Simulation summary

Crystal & Space group & Functional & Density of states N(E) averaged over approximately E$_F$ ± 0.4 eV [states/eV per atom] \\
\hline
TaNbWAl$_9$ & #42 & hybrid DFT (HSE06) & 0.248 \\